First-principles data

| Compound | Space group | Method | Thin-film extinction coefficient (k) at λ = 365 nm | Index of refraction of the film at 365 nm |
|---|---|---|---|---|
| cubic Ir7Sc4As6 | Im-3m | r2SCAN, with independent particles | 2.87 | 3.64 |
| hexagonal MnB4 | P6_3/mmc | r2SCAN, with independent particles | 1.63 | 3.15 |
| orthorhombic Ca4GeSi | Cmmm | r2SCAN, with independent particles | 1.72 | 1.48 |
| orthorhombic RuAsP | Pmn2_1 | r2SCAN with the gap of HSE06, with independent particles | 1.55 | 4.57 |
| monoclinic Ru4Ag3Te8SBr | P2_1 | r2SCAN+rVV10 with the gap of HSE06, with independent particles | 2.28 | 3.82 |
| rhombohedral Nb3ZrO6 | R-3 | r2SCAN with the gap of HSE06, with independent particles | 1.12 | 3.57 |
| orthorhombic Rh4TiSc3AsTe3 | I222 | r2SCAN with the gap of HSE06, with independent particles | 2.46 | 3.54 |
| hexagonal Ti2ZrO3 | P-62m | r2SCAN+U, with independent particles | 2.21 | 2.06 |
| trigonal Ge3TeSe2 | P3m1 | r2SCAN+rVV10 with the gap of HSE06, with independent particles | 3.84 | 2.58 |
| Mn4Al5Si3 | P4mm | r2SCAN+rVV10, with independent particles | 2.64 | 4.08 |
| α-V2Cu2O7 | - | r2SCAN+U with the gap of HSE06, with independent particles | 0.09 | 2.55 |
| skutterudite Ir2Sn3Te3 | R-3 | r2SCAN with the gap of HSE06, with independent particles | 2.84 | 4.08 |
| cubic RuHfTe | F-43m | r2SCAN with the gap of HSE06, with independent particles | 2.28 | 4.62 |
| monoclinic V2FeS4 | C2/m | r2SCAN, with independent particles | 1.61 | 3.10 |
| tetragonal Hg4MgSe5 | I-4m2 | r2SCAN+rVV10, with independent particles | 1.13 | 2.44 |
| orthorhombic OsTe3 | Pnnm | r2SCAN+rVV10, with independent particles | 2.29 | 3.30 |